Simulation summary

formula & space group & system & method & remark & result \\
\hline
amorphous gallium-zinc oxide with a cation ratio of Ga:Zn = 5:1 & - & - & r2SCAN & a learned potential made the glass & P(CN = 4) for Ga 60 %; P(CN = 5) for Ga 38 %; P(CN = 6) for Ga 2 % \\
InGaZnO$_{4}$ (IGZO) & P2/m & Hf substituting for In complexed with Li substituting for Zn ($\mathrm{Hf_{In}}$–$\mathrm{Li_{Zn}}$), ordered cation arrangement, most stable geometry at each charge q & r2SCAN & not checked against measurements & lowest eigenvalue of the elastic dipole tensor in charge state 0 (positive for lattice expansion) -5.9 eV; intermediate eigenvalue of the elastic dipole tensor in charge state 0 (positive for lattice expansion) -4.9 eV; maximum eigenvalue of the elastic dipole tensor P$_{ij}$ for q = 0 (positive = expansive) -2.3 eV \\
fragmentation of an isolated InO(OH) molecule into InO⁻ and OH upon electron attachment & - & - & PBE0-D3(BJ)//ωB97X-D3(BJ) & not checked against measurements & thermochemical threshold at 0 K 0.78 eV \\
am-Ga$_{2}$O$_{3}$ & - & O atom (bonded to 3 Ga; 2.89 Å from the defect) at an O vacancy (charge 0; the missing O was bonded to 3 Ga; nearest metals Ga at 1.4 Å, Ga at 1.6 Å, Ga at 2.1 Å, Ga at 3.0 Å and Ga at 3.4 Å) & LAK on r2SCAN geometries & such values missed their lab check; a learned potential made the glass & NQCC C_Q for ¹⁷O 4.48 MHz \\
C$_{2}$H$_{4}$ adsorption complex on Si$_{0.5}$Ge$_{0.5}$(100)-(2x1) at an hydrogen coverage of one atom per dimer atom & - & molecular adsorption, coverage 0.82 nm⁻² & ωB97M-V//r2SCAN+rVV10 & not checked against measurements; one random arrangement of the alloy; at best metastable, as a reacted form is lower in r2SCAN+rVV10 & ΔE$_{ads}$ (negative means binding) -0.20 eV \\
amorphous indium gallium zinc oxide with an atomic ratio of In:Ga:Zn = 1:1:2 & - & Zn atom (bonded to 4 O; 2.68 Å from the defect) at an O vacancy holding two H (charge +2; as one H on metal and a hydroxyl; the missing O was bonded to 2 In and 2 Zn; nearest metals Zn at 1.8 Å, In at 2.1 Å, In at 2.4 Å, Zn at 3.0 Å and Ga at 3.4 Å) & r2SCAN & such values missed their lab check; a learned potential made the glass & ⁶⁷Zn C_Q 20.5 MHz; quadrupole asymmetry parameter η 0.63 \\
dissociation of gaseous SiH$_{3}$SiH into SiH and SiH$_{3}$ & - & - & PBE0-D3(BJ)//ωB97X-D3(BJ) & not checked against measurements & BDE(0 K) 2.58 eV \\
the reaction Rh(EtCp)(chd)* → Rh(chd)* + (EtCp)* on Rh(211) & - & chd: 1,3-cyclohexadiene & r2SCAN+rVV10//rev-vdW-DF2 & this method puts whole depositions too far uphill; the slab's lower magnetic state isn't used & reaction energy relative to isolated adsorbed species, without coadsorbate interactions -1.68 eV \\
gaseous 1-methylcyclopentadiene (MeCpH) & - & C atom (bonded to 3 C), isolated molecule & HSE06 ΔSCF on r2SCAN+rVV10 geometries & - & E$_{B}$(C 1s) (E$_{vac}$ = 0, calibrated to one experimental line) 290.12 eV; carbon 1s core-electron binding energy shift (ΔCEBE) from C bonded to 4 H in gaseous CH$_{4}$ -0.72 eV \\
iodine atom replacing selenium in a free-standing 1T-PtSe$_{2}$ monolayer & - & - & HSE06 & a hybrid suits the metal reservoir poorly; a lower bound, as the guest's own compounds aren't counted; not checked against measurements & neutral defect formation energy under Pt-rich conditions, with μ_I referenced to solid I 0.34 eV; neutral defect formation energy under Se-rich conditions, with μ_I referenced to solid I 1.11 eV \\
W (tungsten) & Im$\bar{3}$m & Hf substituting for W at the unstable stacking fault for 1/2[1$\bar{1}$1] slip on (110) & r2SCAN & - & Bader charge on Hf at the site closest to the fault plane 1.29 e; shortest interatomic distance from Hf at the site adjacent to the fault plane (closest site) 2.796 Å; net atomic charge of Hf from Bader analysis, far from the fault 1.30 e; shortest bond length of Hf in the bulk-like region away from the fault 2.786 Å; relaxation volume far from the fault 3.6 Å3 \\
Al (aluminum) & Fm$\bar{3}$m & Pd_Al at the (111) intrinsic stacking fault & r2SCAN (VASP) & this method missed its lab check & Δγ per 1% of sites (dilute random solution estimate) 4.6 mJ/m² \\